DFT results

Crystal, Symmetry, System, Theory, Remark, Result
HfZrO₄, "Cmmm, No. 65", Co_Hf center, hybrid DFT (HSE06), less sure for a partly filled d or f shell; a charge may not be stable; the host's gap may be too narrow; this method missed its lab check, transition level above valence band (-2/-3) 5.33 eV; transition level below conduction band (-2/-3) 0.03 eV
"Si(111), with one H on each top Si atom, then modified (added H: 3.5 per nm²)", -, "recoil ejection of H from the surface, kick along the outward normal to the H atom, which has 1 H-Si bond to the surface and is outermost, 1.15 nm² cell at 0 K", RPBE on r²SCAN geometries, the same calculation in r2SCAN missed its lab check on differences between elements' cohesive energies, frozen-atom removal energy (to take neutral H far away with every atom frozen) 3.48 eV
an O vacancy near the interface of amorphous ZrO2 on amorphous SiO2, -, 1.2 Å into the amorphous ZrO2 from interface 1, hybrid DFT (HSE06), one site in one model; a metastable level; the glass itself may hold the carrier; the defect moves or rebonds away from this site; a lower structure may be missing; this method missed its lab check, transition level above valence band of amorphous ZrO2 (+2/+1) 5.06 eV
Ir(CH₂CHCH₂)₃ + H → Ir(CH₂CHCH₂)₂ + CH₃CHCH₂ reaction with all species adsorbed on Ir(100), -, -, harmonic transition-state theory on rev-vdW-DF2, "this method missed its lab check on barriers; only an estimate, as no saddle converged", "log10 of the forward rate constant in s⁻¹ (200 °C, per site at unit coverages) 9.0; log10 of the forward rate constant in s⁻¹ (300 °C, per site at unit coverages) 9.6; log10 of the forward rate constant in s⁻¹ (400 °C, per site at unit coverages) 10.1; log10 of the backward rate constant in s⁻¹ (300 °C, per site at unit coverages) -21.5"
amorphous Ga-Zn oxide (Ga:Zn = 1:5), -, "O atom (neighbours Zn at 1.82 Å (which has 3 O), Zn at 1.98 Å (4 O), Zn at 2.03 Å (4 O), Zn at 2.03 Å (4 O); 3.03 Å from the defect) at an O vacancy (charge +2; the missing O was bonded to 5 Zn; nearest metals Zn at 2.3 Å, Zn at 2.3 Å, Zn at 2.4 Å, Zn at 2.6 Å and Zn at 2.7 Å)", LAK with a full core hole on r²SCAN geometries, such values missed their lab check; a learned potential made the glass; includes a lasting rearrangement of the glass, shift of the onset of the O K-edge absorption (relative to the same atom without the defect) 0.02 eV; shift of the centroid of the O K-edge absorption (relative to the same atom without the defect) 0.28 eV
Al(N(CH3)2)(acac) adsorbed on Al/Cu-terminated η2-CuAl(001) (axes b < c < a), -, acac: acetylacetonate, rev-vdW-DF2, this method missed its lab check, "formation energy (against Al(s), CH4(g), H2O(g), NH3(g) and H2(g)) 2.76 eV"
surface decomposition of AlHF* to AlH* + F* on the Al termination of NiAl(100), -, -, r²SCAN+rVV10//rev-vdW-DF2, the same calculation in rev-vdW-DF2 missed its lab check, activation barrier from the adsorbed reactant 0.54 eV
reaction Al(N(CH3)2)I2* → AlI2* + N(CH3)2* on Al/Cu-terminated θ-CuAl2(101), -, -, harmonic transition-state theory on RPBE//rev-vdW-DF2, -, "log10 of the forward rate constant in s⁻¹ (200 °C) 8.1; log10 of the forward rate constant in s⁻¹ (300 °C) 9.0; log10 of the forward rate constant in s⁻¹ (400 °C) 9.7; log10 of the backward rate constant in s⁻¹ (300 °C, per site at unit coverages) 10.3; log10 of the reaction probability per collision from the gas (300 °C) -1.8"
hydroxylated α-Al₂O₃(0001) surface with 15.3 bridging OH groups per nm², -, "C atom (in a molecule with no bond to the surface; bonded to 3 H and C) of intact adsorbed butanal, adsorbed at a surface density of 0.73 × 10¹⁴ per cm²", HSE06 ΔSCF on r²SCAN+rVV10 geometries, -, "core-level C 1s binding energy (from the vacuum level of the adsorbate-free surface, calibrated to one measured line) 289.83 eV"
reaction TiCpCl3* → TiCpCl2* + Cl* on Al-terminated γ-TiAl(110) precovered with 7.3 CH3 per nm², -, A = 1.37 nm², harmonic transition-state theory on r²SCAN+rVV10//rev-vdW-DF2, "the same calculation in rev-vdW-DF2 missed its lab check on clean surfaces' barriers; the surface itself rearranges; the energy of spin polarization is rev-vdW-DF2's; the layer rearranges into a lower form than its reference; counts from the reactant's rearranged layer; the slab's lower magnetic state isn't used; may be too fast, as any rise to the separated fragments isn't counted", log10 of the forward rate constant in s⁻¹ (200 °C) -0.9; log10 of the forward rate constant in s⁻¹ (300 °C) 1.3; log10 of the forward rate constant in s⁻¹ (400 °C) 2.9
product complex of the gas-phase abstraction Ti(N(CH3)2)3Cp + OH → Ti(CH3NCH2)(N(CH3)2)2Cp + H2O, -, 2S+1 = 2, ωB97M-V//ωB97X-D3(BJ), not checked against measurements, enthalpy at 298 K relative to the separated reactants -207.4 kJ/mol
hexagonal NbN, "P6̄m2, No. 187", "vacancy-assisted osmium migration, substituting for N, as a complex with a vacant N site", RPBE on r²SCAN geometries, not checked against measurements; may not be converged with the cell's size, solute-vacancy binding energy (positive if they attract) 1.81 eV
Pt in place of one Ni atom 4.0 Å below the ferromagnetic Ni(111) surface, -, -, rev-vdW-DF2, -, height of Pt above the clean surface's top atoms -3.97 Å; displacement of Pt from the lattice site 0.04 Å; distance from Pt to the nearest Ni 2.51 Å; Bader charge of Pt -0.53 e; change in the slab's magnetic moment -0.2 μB; largest displacement of a host atom 0.10 Å
Y-doped tetragonal (P42/nmc) HfO₂ with Y on 12.5% of cation sites and compensating vacancies on 3.12% of O sites, -, "in-plane cell vectors of the polar phase's (001) plane scaled by -2% biaxial strain, own orientation of lowest energy, one special quasi-random Hf₂₈Y₄O₆₂ cell", r²SCAN+rVV10, "not checked against measurements; the tetragonal cell is distorted, and is tetragonal only on average", mean optical permittivity 4.63
single H substituting for one O in amorphous Sn–Zn oxide of composition Sn:Zn = 1:2, -, -, DFT (r2SCAN), a learned potential made the glass; not checked against measurements, "standard deviation over sites of the lowest single-hop barrier (charge +1, from H on metal to a hydroxyl) 0.19 eV; standard deviation over sites of the lowest single-hop barrier (charge +1, H moves among the metals) 0.58 eV"
"SiH₃N(CH₃)₂(ads) → SiH₂N(CH₃)₂(ads) + H(ads) on Si-terminated RhSi(011), MnP structure with axes b < a < c, at an Cl precoverage of 7.6 nm⁻²", -, A = 1.58 nm², harmonic transition-state theory on optB88-vdW//rev-vdW-DF2, "the same calculation in rev-vdW-DF2 missed its lab check on clean surfaces' barriers; the layer rearranges into a higher form than its reference, and a lower one may exist; may be too fast, as any rise to the separated fragments isn't counted", "log10 of the forward rate constant in s⁻¹ (200 °C) 12.6; log10 of the forward rate constant in s⁻¹ (300 °C) 12.7; log10 of the forward rate constant in s⁻¹ (400 °C) 12.8; log10 of the reaction probability per collision from the gas (300 °C, if the layer doesn't block it) -0.2"
"the aqueous cleavage of the In-O bond of In(OH)2(H2O)-OZn(OH)(H2O)2 (a cluster model of an oxide of In, Ga, Zn or Sn, such as IGZO or ITO) by HF with H3O⁺", -, "3 further explicit waters, etchant at 1 mol/L, its parts already together, a path on which the metal first binds the new group", ωB97M-V/SMD//B3LYP-D4, "this method missed its lab check; the change with temperature is unreliable; the metal has fewer neighbors than in many solids, so may react far more easily than its film; the metal may hold too few waters; ωB97M-V's barriers on metals are below measured ones; forms with a further bridge, which can be much lower, were left out", "log10 of the Eyring rate per bond in s⁻¹ (80 °C, 1 mol/L of preassociated etchant) 5.5"
amorphous In-Zn oxide (In:Zn = 1:1), -, "In atom (bonded to 6 O at 2.09 to 2.31 Å), defect-free, quenched sample 7", LAK on r²SCAN geometries, "such values missed their lab check, which had only other elements; a learned potential made the glass", quadrupole coupling C_Q of ¹¹⁵In 134 MHz
Ru(CO)₅ adsorbed on the Ru(0001) surface precovered with 7.5 × 10^14 CO/cm², -, A = 1.59 nm², rev-vdW-DF2, this method missed its lab check on clean surfaces; a ligand is bound by another atom than usual; an adsorbed state may be short-lived; it may split as it lands, change in adsorption energy from the clean surface (positive if weaker) 0.96 eV
non-crystalline In-Zn oxide of metal composition In:Zn = 5:1, -, "Zn atom (neighbours O at 1.95, 2.05, 2.05 and 2.19 Å; H at 1.89 Å; nearest metal In at 3.06 Å; 1.89 Å from the defect) at an O vacancy holding one H (charge +1; as H on metal; the missing O was bonded to 3 In and 1 Zn; nearest metals In at 1.8 Å, In at 2.0 Å, Zn at 2.2 Å, In at 2.4 Å and In at 3.4 Å)", r²SCAN ΔSCF, "not checked against measurements; a learned potential made the glass; includes a lasting rearrangement of the glass; without the cell's charged background, about 0.2 eV higher per unit of positive charge", core-level Zn 2p binding-energy shift (relative to its element's mean in the defect-free film) 0.50 eV
hydrogen interstitial near the interface of nitrided SiO₂ on polar 4H-SiC surfaces, -, "in amorphous SiO₂, 0.2 Å from interface 2 (nitrided SiO₂ on C-face 4H-SiC(0001̄)), bonded to 1 N for q = +1 and 1 C for q = -1", hybrid DFT (HSE06), one site in one model; a metastable level; includes a wider rearrangement of the stack; its rebonding leaves an atom further out short of a bond; this method missed its lab check, vertical level above valence band of 4H-SiC (charge 0 to -1) 2.06 eV; relaxation energy after the vertical transition (charge 0 to -1) 0.56 eV; mass-weighted displacement ΔQ between the charge states (0/-1) 3.1 amu^½ Å
one Sn atom on free-standing monolayer 1T-TiS2 with one S vacancy in the upper face, -, at its deepest site, r²SCAN+rVV10, -, height above the sheet's mid-plane -3.02 Å; Bader charge of Sn 1.14 e; shortest Sn-S distance 2.57 Å
N diffusion along the Σ17 (530)[001] symmetric tilt grain boundary in bcc Mo, -, -, DFT (r2SCAN), this method missed its lab check, segregation energy from its most stable site in bulk Mo (negative if bound) -1.95 eV
"fluorinated wurtzite ZnO(10-10), with 11.9 F per nm²", -, "ligand transfer F* + MoO2Cl2 → Cl* + MoO2FCl, which hands Cl to a top Zn atom (originally bonded to 4 F and 1 O), 1.34 nm² cell", transition-state theory on HSE06-D3(BJ)//r²SCAN+rVV10, "r2SCAN+rVV10 missed its lab check on barriers; a lower path may exist; other bonds change too; the surface is metastable, as it has a lower form", "log10 of the rate of crossing the barrier in s⁻¹ (from the gas at 1 Torr, per free site, 250 °C) 4.2; log10 of the rate of crossing the barrier in s⁻¹ (from the gas at 1 Torr, per free site, 350 °C) 3.6; log10 of the rate constant of crossing the barrier in s⁻¹ (from the adsorbed state, 150 °C) 8.0; log10 of the rate constant of crossing the barrier in s⁻¹ (from the adsorbed state, 250 °C) 9.0; log10 of the rate constant of crossing the barrier in s⁻¹ (from the adsorbed state, 350 °C) 9.7"